PBEsol predicts that InAlS3 (P63/mmc) (ε_biax = +2% in the (10-10) plane) has a me* of 0.14 m_0. r²SCAN predicts that Na5AgAs2S8 (Pm) (uniaxially strained by +1.5% along [010]) (remark: doubtful) has a me* of 0.45 m_0. AM05 predicts that ScPb2TaO6 (P4/mcc) has a me* of 0.28 m_0. r2SCAN+D3(BJ) gives MgPSe3 (R-3) a me* of 0.62 m_0. PBEsol predicts that ordered In0.1Ga0.1Al0.8As0.4P0.6 (Pm) (remark: doubtful) has a me* of 0.34 m_0. LDA predicts that SrAg6F8 (R-3) has a me* of 0.56 m_0. mTASK gives C6H4ClNO (P21) (at 0.5 GPa) a me* of 5.49 m_0. PBEsol predicts that Ga4TiO8 (C2/m) (at 2 GPa) has a me* of 0.85 m_0. PBEsol+D3(BJ) predicts that Lu2SSe2 (C2/m) (C2/m order) has a me* of 0.35 m_0. PBEsol gives pyrite-type platinum pernitride (ε_biax = -0.8% in the (001) plane) (remark: doubtful) a me* of 0.56 m_0. r2SCAN+D3(BJ) predicts that C12H10P2Te2 (P1) (at 4 GPa) has a me* of 2.05 m_0. LMBJ gives BaNa2GeSSe3 (Cm) (+2% biaxial strain in the (001) plane) a me* of 0.64 m_0. GLLB-SC gives orthorhombic mercury(II) oxide (ε_biax = -2.4% in the (010) plane) a me* of 1.24 m_0. LDA predicts that LiPbCoH6 (P3m1) has a me* of 1.10 m_0. r2SCAN+rVV10 gives ordered MgGe0.5Si0.5O3 (Cc) a me* of 0.44 m_0. r2SCAN+rVV10 gives C6H8Cl2N2Pt (P2/c) a me* of 1.50 m_0.